Computed values

BaMgGaSn2(100) surface [I-4m2, #119], t_film = 9.4 Å by PBEsol -> surface energy 0.6 J/m²
MgIn2Te4 [Ama2] by r2SCAN -> mean electron mass 0.15 electron masses
ScMnFe4 [F-43m, #216], Ru substitutional on Fe, 1 in every 16 substituted by r2SCAN -> lattice constant a 6.940 Å, mean distance from the doped site to its 6 nearest neighbours 2.495 Å, change in volume per atom -0.511 %
Co2AuSn4 [R-3m], (10-11) surface, 10.7 Å film by PBEsol -> surface energy 1.1 J/m²
Ba2CdAsBi [Cmc2_1, #36], Si substitutional on As, 1 in every 6 substituted by r2SCAN -> lattice constant a 4.782 Å, lattice constant b 17.77 Å, lattice constant c 8.587 Å, mean distance from the doped site to its 2 nearest neighbours 2.683 Å, change in volume per atom 0.173 %
CaRh3Ga2 [P6/mmm], Zn substituting for Ga, 1 in 12 by r2SCAN -> substitution energy 0.9 eV
TiFeO4 [I-4m2], Ru substituting for Fe, 1 in 5 by LDA (remark: doubtful: it includes the strain energy of another functional's geometry) -> substitution energy 0.6 eV
ZrTaN3(100) surface [Pnma, #62], t_film = 8.6 Å by LDA (remark: doubtful: it includes the strain energy of another functional's geometry) -> surface energy 1.6 J/m²
Ti6Co5Cu(001) surface [Immm, #71], t_film = 6.3 Å by PBEsol -> net moment 0.0 μB per atom
Zr6SiSb2 [P31m], neutral Sb-on-Zr antisite (11-fold site), 27-atom cell, from the pure elements by HSE06 (remark: doubtful: it includes the strain energy of another functional's geometry) -> defect formation energy 2.0 eV
Nb8Ni [I4/mmm, #139] by r2SCAN -> volume 17 Å³ per atom
Mg2Ni3B [R-3m, #166], neutral Mg-on-Ni antisite, 24-atom simulation cell, with respect to the elemental phases by mBEEF (remark: doubtful: it includes the strain energy of another functional's geometry) -> defect formation energy 1.4 eV